Simulation summary

| Formula | Symmetry | Case | Theory | Remark | Mean electron mass [m_e] |
|---|---|---|---|---|---|
| SiGe5N8 | Pm | -0.8% biaxial strain in the (001) plane | r2SCAN | - | 0.30 |
| GeSb2SeTe3 | - | two-dimensional structure, +1% uniaxial strain along the shortest lattice vector | GLLB-SC | - | 0.12 |
| RbLiTa2O6 | #25 | - | PBE | - | 0.49 |
| LaBiAl2O6 | #155 | - | PBEsol | - | 0.32 |
| YSc3Al2N6 | #5 | (001) plane strained biaxially by +2%, remaining dimensions unchanged | PBE | - | 0.34 |
| GaScInN3 | Imm2 | - | PBE | - | 0.13 |
| LaYAl2O6 | #155 | -1% (0001) biaxial strain | LAK | - | 1.08 |
| KLiHI | #99 | -1.5% (100) biaxial strain | PBE+D3(BJ) | doubtful | 0.56 |
| H4SnN2F2 | #12 | [001]–[010] shear strain: +0.75% | GLLB-SC | - | 0.47 |
| InScSe2 | #140 | - | LDA | doubtful: the gap is so narrow that the bands may be inverted | 0.40 |
| B2CS | #160 | - | LDA | - | 0.35 |
| Ga3Al5N8 | #8 | -1% (001) biaxial strain | PBE | - | 0.30 |
| GeSi3O8 | #10 | -2.4% [100] uniaxial strain | GLLB-SC | - | 0.53 |
| WSSe | #187 | - | GFN1-xTB (tight binding) | - | 0.58 |
| rutile GeO2 | - | under 8 GPa | BLYP+D3 | - | 0.19 |
| YScTa2O8 | #3 | -1.6% [010] uniaxial strain | PBE | doubtful | 3.05 |